Simulation summary

HfO2:Y,Ge (P21/c monoclinic), Y on 12.5% and Ge on 6.25% of cation sites, compensating vacancies on 3.12% of O sites, zero external stress, random alloy modelled by one Hf26Y4Ge2O62 SQS by DFT-LDA (remark: not checked against measurements) -> shortest cell edge in the pseudocubic setting 5.100 angstrom, intermediate-length cell edge in the pseudocubic setting 5.139 angstrom, longest pseudocubic lattice parameter 5.216 angstrom
oxygen-deficient antipolar Pbca ZrO2 with cation fractions of 6.25% Y and 6.25% Gd compensated by vacancies at 3.12% of the oxygen positions, zero external stress, random alloy modelled by one Zr28Y2Gd2O62 SQS by DFT (PBEsol) (remark: not checked against measurements) -> shortest cell edge in the pseudocubic setting 5.091 angstrom, intermediate-length cell edge in the pseudocubic setting 5.134 angstrom, longest pseudocubic lattice parameter 5.226 angstrom
Lu-substituted m-phase ZrO2 (P21/c) with a Lu cation fraction of 6.25% and a compensating O-vacancy fraction of 1.56%, epitaxial constraint: polar phase (001), biaxial strain -2%, orientation of lowest energy for this phase, 1 SQS, Zr30Lu2O63 by DFT (r2SCAN) (remark: not checked against measurements) -> shortest cell edge in the pseudocubic setting 4.981 angstrom, intermediate-length cell edge in the pseudocubic setting 5.183 angstrom, longest pseudocubic lattice parameter 5.409 angstrom
oxygen-deficient antipolar Pbca ZrO2 with cation fractions of 6.25% La and 3.12% Ti compensated by vacancies at 1.56% of the oxygen positions, zero external stress, random alloy modelled by one Zr29La2TiO63 SQS by DFT (r2SCAN) (remark: not checked against measurements) -> shortest cell edge in the pseudocubic setting 5.069 angstrom, intermediate-length cell edge in the pseudocubic setting 5.137 angstrom, longest pseudocubic lattice parameter 5.287 angstrom
Si-substituted ZrO2 with the tetragonal P42/nmc structure and an Si cation fraction of 6.25%, epitaxial constraint: polar phase (001), biaxial strain -3%, orientation of lowest energy for this phase, 1 SQS, Zr30Si2O64 by DFT-LDA (remark: not checked against measurements; the tetragonal cell is distorted, and is tetragonal only on average) -> shortest cell edge in the pseudocubic setting 4.854 angstrom, intermediate-length cell edge in the pseudocubic setting 5.080 angstrom, longest pseudocubic lattice parameter 5.197 angstrom
non-polar orthorhombic (Pbcn) HfO2 with Nd on 6.25% of the cation sites and compensating vacancies on 1.56% of the O sites, stress-free, one quasi-random Hf30Nd2O63 cell by DFT (r2SCAN) (remark: not checked against measurements) -> shortest cell edge in the pseudocubic setting 4.959 angstrom, intermediate-length cell edge in the pseudocubic setting 5.237 angstrom, longest pseudocubic lattice parameter 5.711 angstrom
tetragonal (P42/nmc) Hf0.5Zr0.5O2 with Ce on 6.25% of the cation sites, clamped to the polar phase's (111) plane at 0% biaxial strain, in its own lowest orientation, one quasi-random Hf15Zr15Ce2O64 cell by DFT (r2SCAN) (remark: not checked against measurements) -> shortest cell edge in the pseudocubic setting 5.096 angstrom, intermediate-length cell edge in the pseudocubic setting 5.103 angstrom, longest pseudocubic lattice parameter 5.239 angstrom
monoclinic ZrO2 (P21/c) alloyed with Ti at 6.25% of the metal sites, epitaxial constraint: polar phase (111), biaxial strain +2%, orientation of lowest energy for this phase, 1 SQS, Zr30Ti2O64 by r2SCAN+rVV10 (remark: not checked against measurements) -> shortest cell edge in the pseudocubic setting 4.956 angstrom, intermediate-length cell edge in the pseudocubic setting 5.123 angstrom, longest pseudocubic lattice parameter 5.321 angstrom
polar orthorhombic (Pca21) ZrO2 with Y on 6.25% of the cation sites and Ta on 6.25% of the cation sites, epitaxial constraint: polar phase (001), biaxial strain -2%, orientation of lowest energy for this phase, 1 SQS, Zr28Y2Ta2O64 by r2SCAN+rVV10 (remark: not checked against measurements) -> shortest cell edge in the pseudocubic setting 4.967 angstrom, intermediate-length cell edge in the pseudocubic setting 5.168 angstrom, longest pseudocubic lattice parameter 5.292 angstrom
Pbcn-phase ZrO2 supercell with substitutional doping of 6.25 Sc per 100 cations and 3.12 F per 100 anions, zero external stress, random alloy modelled by one Zr30Sc2O62F2 SQS by r2SCAN+rVV10 (remark: not checked against measurements) -> shortest cell edge in the pseudocubic setting 5.015 angstrom, intermediate-length cell edge in the pseudocubic setting 5.193 angstrom, longest pseudocubic lattice parameter 5.630 angstrom
monoclinic (P21/c) HfO2 with Si on 6.25% of the cation sites, clamped to the polar phase's (001) plane at +2% biaxial strain, in its own lowest orientation, one quasi-random Hf30Si2O64 cell by DFT (r2SCAN) (remark: not checked against measurements) -> shortest cell edge in the pseudocubic setting 5.097 angstrom, intermediate-length cell edge in the pseudocubic setting 5.107 angstrom, longest pseudocubic lattice parameter 5.404 angstrom
monoclinic P21/c Hf0.5Zr0.5O2, epitaxial constraint: polar phase (011), biaxial strain +3%, orientation of lowest energy for this phase, 1 SQS, Hf16Zr16O64 by r2SCAN+rVV10 (remark: not checked against measurements) -> shortest cell edge in the pseudocubic setting 4.915 angstrom, intermediate-length cell edge in the pseudocubic setting 5.056 angstrom, longest pseudocubic lattice parameter 5.408 angstrom
tetragonal (P42/nmc) ZrO2 with Y on 12.5% of the cation sites and W on 6.25% of the cation sites, stress-free, one quasi-random Zr26Y4W2O64 cell by hybrid DFT (HSE06) (remark: not checked against measurements; the tetragonal cell is distorted, and is tetragonal only on average) -> shortest cell edge in the pseudocubic setting 5.100 angstrom, intermediate-length cell edge in the pseudocubic setting 5.126 angstrom, longest pseudocubic lattice parameter 5.242 angstrom
monoclinic (P21/c) HfO2 with La on 6.25% of the cation sites, compensating vacancies on 1.56% of the O sites and uncompensated vacancies on 1.56% of the O sites, stress-free, one quasi-random Hf30La2O62 cell by DFT-LDA (remark: not checked against measurements) -> shortest cell edge in the pseudocubic setting 5.060 angstrom, intermediate-length cell edge in the pseudocubic setting 5.172 angstrom, longest pseudocubic lattice parameter 5.221 angstrom
t-phase ZrO2 (P42/nmc) doped with 6.25% Ta (cation-site basis) and 3.12% N (anion-site basis), zero external stress, random alloy modelled by one Zr30Ta2O62N2 SQS by r2SCAN+rVV10 (remark: not checked against measurements) -> shortest cell edge in the pseudocubic setting 5.080 angstrom, intermediate-length cell edge in the pseudocubic setting 5.081 angstrom, longest pseudocubic lattice parameter 5.213 angstrom
tetragonal (P42/nmc) ZrO2 with Al on 6.25% of the cation sites, Si on 3.12% of the cation sites and compensating vacancies on 1.56% of the O sites, stress-free, one quasi-random Zr29Al2SiO63 cell by r2SCAN+rVV10 (remark: not checked against measurements; the tetragonal cell is distorted, and is tetragonal only on average) -> shortest cell edge in the pseudocubic setting 5.067 angstrom, intermediate-length cell edge in the pseudocubic setting 5.070 angstrom, longest pseudocubic lattice parameter 5.175 angstrom
t-ZrO2:Ga (P42/nmc) with 6.25% Ga on the cation sublattice and 1.56% charge-compensating V_O on the O sublattice, epitaxial constraint: polar phase (111), biaxial strain +3%, orientation of lowest energy for this phase, 1 SQS, Zr30Ga2O63 by DFT-LDA (remark: not checked against measurements; the tetragonal cell is distorted, and is tetragonal only on average) -> shortest cell edge in the pseudocubic setting 5.074 angstrom, intermediate-length cell edge in the pseudocubic setting 5.079 angstrom, longest pseudocubic lattice parameter 5.191 angstrom
Sn-doped antipolar o-HfO2 (Pbca) with Sn on 3.12% of cation sites and 3.12% of O sites vacant without charge compensation, zero external stress, random alloy modelled by one Hf31SnO62 SQS by DFT (PBEsol) (remark: not checked against measurements) -> shortest cell edge in the pseudocubic setting 4.985 angstrom, intermediate-length cell edge in the pseudocubic setting 5.054 angstrom, longest pseudocubic lattice parameter 5.220 angstrom
monoclinic Hf0.5Zr0.5O2 (P21/c) alloyed with C at 6.25% of the metal sites, zero external stress, random alloy modelled by one Hf15Zr15C2O64 SQS by DFT (r2SCAN) (remark: not checked against measurements) -> shortest cell edge in the pseudocubic setting 5.162 angstrom, intermediate-length cell edge in the pseudocubic setting 5.167 angstrom, longest pseudocubic lattice parameter 5.326 angstrom
m-HfO2 (space group P21/c) with uncompensated oxygen vacancies at 1.56% of oxygen sites, Hf32O63 supercell in its lowest-energy orientation, clamped to the +2% biaxially strained (001) plane of the polar phase by DFT (PBEsol) (remark: not checked against measurements) -> shortest cell edge in the pseudocubic setting 5.114 angstrom, intermediate-length cell edge in the pseudocubic setting 5.117 angstrom, longest pseudocubic lattice parameter 5.331 angstrom
antipolar Pbca-Hf0.5Zr0.5O2 with 3.12% of the host cations replaced by magnesium and 1.56% of the oxygen sites left vacant to compensate, epitaxial constraint: polar phase (111), biaxial strain +3%, orientation of lowest energy for this phase, 1 SQS, Zr16Hf15MgO63 by DFT (PBEsol) (remark: not checked against measurements) -> shortest cell edge in the pseudocubic setting 5.087 angstrom, intermediate-length cell edge in the pseudocubic setting 5.120 angstrom, longest pseudocubic lattice parameter 5.302 angstrom
antipolar orthorhombic (Pbca) ZrO2 with Sn on 37.5% of the cation sites, stress-free, one quasi-random Zr20Sn12O64 cell by DFT-LDA (remark: not checked against measurements) -> shortest cell edge in the pseudocubic setting 4.983 angstrom, intermediate-length cell edge in the pseudocubic setting 5.034 angstrom, longest pseudocubic lattice parameter 5.191 angstrom
monoclinic (P21/c) ZrO2 with Ce on 12.5% of the cation sites, clamped to the polar phase's (001) plane at -2% biaxial strain, in its own lowest orientation, one quasi-random Zr28Ce4O64 cell by DFT (r2SCAN) (remark: not checked against measurements; the monoclinic phase is strongly distorted) -> shortest cell edge in the pseudocubic setting 5.021 angstrom, intermediate-length cell edge in the pseudocubic setting 5.217 angstrom, longest pseudocubic lattice parameter 5.478 angstrom
t-ZrO2:Er (P42/nmc) with 6.25% Er on the cation sublattice and 1.56% charge-compensating V_O on the O sublattice, zero external stress, random alloy modelled by one Zr30Er2O63 SQS by hybrid DFT (HSE06) (remark: not checked against measurements) -> shortest cell edge in the pseudocubic setting 5.090 angstrom, intermediate-length cell edge in the pseudocubic setting 5.096 angstrom, longest pseudocubic lattice parameter 5.181 angstrom
tetragonal (P42/nmc) HfO2 with N on 3.12% of the anion sites and compensating vacancies on 1.56% of the O sites, stress-free, Hf32O61N2 cell by r2SCAN+rVV10 (remark: not checked against measurements; the tetragonal cell is distorted, and is tetragonal only on average; the atoms moved further after the cell was relaxed, which leaves some stress) -> shortest cell edge in the pseudocubic setting 5.051 angstrom, intermediate-length cell edge in the pseudocubic setting 5.055 angstrom, longest pseudocubic lattice parameter 5.153 angstrom
t-ZrO2:Er (P42/nmc) with 6.25% Er on the cation sublattice and 1.56% charge-compensating V_O on the O sublattice, epitaxial constraint: polar phase (001), biaxial strain +2%, orientation of lowest energy for this phase, 1 SQS, Zr30Er2O63 by DFT (r2SCAN) (remark: not checked against measurements; the tetragonal cell is distorted, and is tetragonal only on average) -> shortest cell edge in the pseudocubic setting 5.117 angstrom, intermediate-length cell edge in the pseudocubic setting 5.188 angstrom, longest pseudocubic lattice parameter 5.400 angstrom
ZrO2:Gd,Sc (P21/c monoclinic), Gd on 3.12% and Sc on 3.12% of cation sites, compensating vacancies on 1.56% of O sites, zero external stress, random alloy modelled by one Zr30GdScO63 SQS by r2SCAN+rVV10 (remark: not checked against measurements) -> shortest cell edge in the pseudocubic setting 5.145 angstrom, intermediate-length cell edge in the pseudocubic setting 5.238 angstrom, longest pseudocubic lattice parameter 5.292 angstrom
Ti-substituted ZrO2 with the tetragonal P42/nmc structure and an Ti cation fraction of 12.5%, epitaxial constraint: polar phase (111), biaxial strain 0%, orientation of lowest energy for this phase, 1 SQS, Zr28Ti4O64 by DFT-LDA (remark: not checked against measurements) -> shortest cell edge in the pseudocubic setting 5.004 angstrom, intermediate-length cell edge in the pseudocubic setting 5.014 angstrom, longest pseudocubic lattice parameter 5.159 angstrom
antipolar Pbca-ZrO2 with 18.8% of the host cations replaced by neodymium and 4.69% of the oxygen sites left vacant to compensate, zero external stress, random alloy modelled by one Zr26Nd6O61 SQS by DFT (r2SCAN) (remark: not checked against measurements) -> shortest cell edge in the pseudocubic setting 5.173 angstrom, intermediate-length cell edge in the pseudocubic setting 5.199 angstrom, longest pseudocubic lattice parameter 5.291 angstrom
P42/nmc ZrO2 containing 12.5 cation% La, 6.25 cation% Si and compensating vacancies on 3.12% of O sites, zero external stress, random alloy modelled by one Zr26La4Si2O62 SQS by DFT-LDA (remark: not checked against measurements; the tetragonal cell is distorted, and is tetragonal only on average) -> shortest cell edge in the pseudocubic setting 5.100 angstrom, intermediate-length cell edge in the pseudocubic setting 5.139 angstrom, longest pseudocubic lattice parameter 5.148 angstrom
Y-substituted m-phase Hf0.5Zr0.5O2 (P21/c) with an Y cation fraction of 6.25% and a compensating O-vacancy fraction of 1.56%, epitaxial constraint: polar phase (001), biaxial strain -2%, orientation of lowest energy for this phase, 1 SQS, Hf15Zr15Y2O63 by DFT-LDA (remark: not checked against measurements) -> shortest cell edge in the pseudocubic setting 4.912 angstrom, intermediate-length cell edge in the pseudocubic setting 5.103 angstrom, longest pseudocubic lattice parameter 5.339 angstrom
monoclinic (P21/c) ZrO2 with Sm on 18.8% of the cation sites and compensating vacancies on 4.69% of the O sites, stress-free, one quasi-random Zr26Sm6O61 cell by r2SCAN+rVV10 (remark: not checked against measurements) -> shortest cell edge in the pseudocubic setting 5.229 angstrom, intermediate-length cell edge in the pseudocubic setting 5.251 angstrom, longest pseudocubic lattice parameter 5.362 angstrom